According to BEEF-vdW, on RPBE's structures, a (110) slab of IrCoFe2 in Fm-3m (slab: large) has an adsorption energy of N by BEEF-vdW of -0.13 eV, an adsorption energy of O by BEEF-vdW of -0.56 eV and an adsorption energy of N less that of O by BEEF-vdW of 0.44 eV.